Calculated properties

| Compound | Space group | Theory | Result |
|---|---|---|---|
| HfTa2N | P4/nmm | r2SCAN | minimum tantalum–nitrogen bond distance d_min 2.13 angstrom; minimum hafnium–nitrogen bond distance d_min 2.18 angstrom; nearest-neighbour spacing d(Ta–Ta) 2.80 angstrom |
| orthorhombic AgSeTeY | Cmm2 | r2SCAN+rVV10 | minimum silver–selenium bond distance d_min 2.81 angstrom; minimum silver–tellurium bond distance d_min 2.81 angstrom; minimum yttrium–selenium bond distance d_min 2.84 angstrom |
| monoclinic C10H8Hg2N6S4 | C2/c | r2SCAN+rVV10 | minimum carbon–hydrogen bond distance d_min 1.09 angstrom; minimum carbon–nitrogen bond distance d_min 1.17 angstrom; minimum carbon–sulfur bond distance d_min 1.66 angstrom; minimum mercury–sulfur bond distance d_min 2.43 angstrom |
| monoclinic CaI6Zr | C2/c | r2SCAN+rVV10 | minimum zirconium–iodine bond distance d_min 2.87 angstrom; minimum calcium–iodine bond distance d_min 3.08 angstrom |
| monoclinic NbS4SrTl | P21/m | r2SCAN+rVV10 | minimum niobium–sulfur bond distance d_min 2.27 angstrom; minimum strontium–sulfur bond distance d_min 3.01 angstrom; minimum thallium–sulfur bond distance d_min 3.24 angstrom |
| orthorhombic Ag4In4Sr3 | Immm | r2SCAN | minimum silver–indium bond distance d_min 2.86 angstrom; minimum strontium–silver bond distance d_min 3.39 angstrom |
| rhombohedral BiCa2Rh3 | R-3m | r2SCAN | minimum rhodium–bismuth bond distance d_min 2.70 angstrom; minimum calcium–rhodium bond distance d_min 3.14 angstrom |
| monoclinic F4TlV | P21/m | r2SCAN+U | minimum vanadium–fluorine bond distance d_min 1.89 angstrom; minimum thallium–fluorine bond distance d_min 2.69 angstrom |
| orthorhombic Ga2Pt5Zn | Cmmm | r2SCAN | minimum platinum–zinc bond distance d_min 2.56 angstrom; minimum platinum–gallium bond distance d_min 2.67 angstrom |
| monoclinic BiLa6Se3Sn2 | C2/m | r2SCAN+rVV10 | minimum lanthanum–selenium bond distance d_min 3.12 angstrom; minimum lanthanum–tin bond distance d_min 3.17 angstrom; minimum lanthanum–bismuth bond distance d_min 3.24 angstrom |
| tetragonal Pt2W | I4/mmm | r2SCAN | minimum tungsten–platinum bond distance d_min 2.73 angstrom |
| monoclinic CoNi4W | C2/m | r2SCAN | nearest-neighbour spacing d(Ni–Ni) 2.48 angstrom; minimum cobalt–nickel bond distance d_min 2.49 angstrom; minimum tungsten–nickel bond distance d_min 2.51 angstrom |